Crystal & Space group & System & Method & Remark & Result \\
\hline
CaIr4Zn8 & I4/mmm & - & r2SCAN meta-GGA & - & quadrupole coupling size (Ir) 617 MHz; highest NQR line (Ir) 309 MHz \\
Tl2RuBrCl5 & Fmm2 & - & r²SCAN with spin–orbit coupling & - & orbital moments (spins along c, Ru) 0.127 μB; orbital moments (spins along b, Ru) 0.126 μB \\
ThFeAsN & P4/nmm & - & r2SCAN meta-GGA & - & rms displacement at 298 K (N, c) 0.087 Å \\
skippenite (Bi2TeSe2) & R-3m & holes & r²SCAN with spin–orbit coupling & The undoped crystal's own electrons and holes change the coefficient by 10 μV/K or more up to 10¹⁹ per cm³ at 300 K, up to 10²⁰ at 600 K and up to 10²⁰ at 900 K, and the second set's often at heavier doping and lower temperature too. Those values, of which some even have their sign reversed, hang on the gap, and on giving electrons and holes the same relaxation time. r2SCAN usually makes a gap too narrow. HSE06 gives these bands a gap of 0.19 eV & Seebeck coefficient at 600 K (doping 1e+18 per cm³) -38 μV/K \\
tetragonal Pd1 Pt1 Zn2 & P4/mmm, no. 123 & - & r2SCAN meta-GGA & - & field gradient Vzz (Pt) 14.6 ×10²¹ V/m²; field gradient's asymmetry (Pt) 0.00 \\
hexagonal Au1 In3 Pd2 Sc3 & P-62m, no. 189 & Au-197 Mossbauer data & r2SCAN meta-GGA & - & quadrupole splitting (Au) 2.40 mm/s; field gradient Vzz (Au) 22.7 ×10²¹ V/m²; field gradient's asymmetry (Au) 0.00 \\
monoclinic Ag2 Al2 Se1 Te3 & C2, no. 5 & - & r²SCAN+rVV10 and r²SCAN & - & hole polaron mass 0.46 m_e \\
CdGa4Sb4Se & R3m & - & r²SCAN+rVV10 & - & rms displacement along one axis at 298 K (Cd) 0.137 Å; rms displacement along one axis at 298 K (Ga) 0.113 Å; rms displacement along one axis at 298 K (Sb) 0.106 Å; rms displacement along one axis at 298 K (Se) 0.117 Å \\
tetragonal Au1 Cu5 Pd4 & P4/mmm, no. 123 & Au-197 Mossbauer data & r2SCAN meta-GGA & - & quadrupole splitting (Au) -0.72 mm/s; field gradient Vzz (Au) -6.82 ×10²¹ V/m²; field gradient's asymmetry (Au) 0.00 \\
rhombohedral LaFeO3 & - & - & r²SCAN with spin–orbit coupling & - & magnetic anisotropy constant -0.18 MJ/m³; magnetic anisotropy energy -0.069 meV per magnetic atom \\
tetragonal C1 Ni1 Ru2 Sc1 & P4/mmm, no. 123 & - & r²SCAN with spin–orbit coupling & - & orbital moments (spins along c, Ni) 0.012 μB; orbital moments (spins along c, Ru) 0.010 μB; orbital moments (spins along c, C) 0.002 μB; orbital moments (spins along a, Ni) 0.003 μB \\
orthorhombic Al1 Ir2 La2 Mg1 & Ibam, no. 72 & - & r2SCAN meta-GGA & - & field gradient's asymmetry (La) 0.10 \\
Ba2AgIrO6 & Fm-3m & - & r2SCAN meta-GGA & - & universal anisotropy index 0.32 \\
P4/nmm SnO(001) on P43212 SiO2(001) & - & - & r²SCAN+rVV10 with HSE06 band edges & - & valence offset (film less substrate) 4.82 eV; conduction offset (film less substrate) -2.53 eV \\
triclinic Bi2 O21 S6 & P-1, no. 2 & substitutional holmium on the bismuth site, site 2i at 0.34 0.41 0.72, in the growth that favours it most & r²SCAN+rVV10 with HSE06 band edges & Its formation energy is below zero at every Fermi level, so either the crystal takes up this defect in bulk, or a competing phase that would limit it isn't listed & formation energy with Fermi level in mid gap -0.76 eV \\
Sc2MoO6 & P42/mnm & at 300 K & r2SCAN meta-GGA & - & lattice thermal conductivity within one 100 nm grain (a) 4.3 W/(m K); lattice thermal conductivity within one 100 nm grain (b) 4.3 W/(m K); lattice thermal conductivity within one 100 nm grain (c) 4.0 W/(m K) \\